Calculated properties

rev-vdW-DF2 predicts that RbPb2F5 in I4/mmm (remark: without LO-TO splitting) has a highest-frequency Γ mode without LO–TO splitting of 345 cm^-1.

HSE06 gives Hf4NiPd7Al4 in P-43m a calculated E_gap of 0.0 eV.

r2SCAN predicts that In2O3 in C2/m has a hole eff. mass (directional harmonic avg.) of 1.220 m_e.

rMS-RPBEl predicts that C6H8Al2O4 in P-1 has a calculated E_gap of 3.1 eV.

r2SCAN predicts that Pd5Ag2Cu2Sn3 in Imm2 has a maximum first-shell Ag–neighbour separation r_max of 3.152 angstrom.

evGW0@PBEsol predicts that Na3TaF8 in C2/c (at 2 GPa) has a calculated E_gap of 10.1 eV.

PET-OMAD-S (machine-learned potential) gives NbTa4PtAl2 in Pm (remark: without LO-TO splitting) a highest-frequency Γ mode without LO–TO splitting of 328 cm^-1.

r2SCAN gives Y4Rh2Co2BC in I4/mmm (-1.5% uniaxial strain along [001]) a net magnetization of 0.2 Bohr magnetons per atom.

PBEsol gives Zr5Zn2Al in I4/mmm a density of electronic states g(E) within roughly 0.2 eV on either side of the Fermi level of 0.864 states/eV per atom, a Voigt–Reuss–Hill shear modulus of 42.70 GPa, a VRH-averaged elastic modulus E of 113.2 GPa, a c11 of 154.3 GPa, a c12 of 75.88 GPa and a c13 of 95.71 GPa.

PBEsol predicts that Ba4Zn3Al in Pmm2 has a density of electronic states g(E) within roughly 0.2 eV on either side of the Fermi level of 0.782 states/eV per atom.

PBEsol predicts that W3CrO12 in Cm (+1% biaxial strain in the (001) plane) has a calculated E_gap of 1.2 eV.

PET-OMat-S (machine-learned potential) predicts that BAl3SbAs3 in P3m1 has a mean atomic volume of 23 Å³/atom.

r2SCAN gives K2Pd2CoS4 in Fmmm (spins ferromagnetic) (remark: doubtful: it includes the strain energy of another functional's geometry) a formation energy per atom of -0.8 eV/atom.

r2SCANh gives Ag2HfTeO6 in Fm-3m a calculated minimum direct energy gap of 3.532 eV.

LDA gives Ti2V2CN3 in Cmmm (remark: doubtful: it includes the strain energy of another functional's geometry) a formation energy per atom of -1.7 eV/atom.

PBEsol predicts that CeCuIn2 in Cmcm has a mean atomic volume of 22 Å³/atom.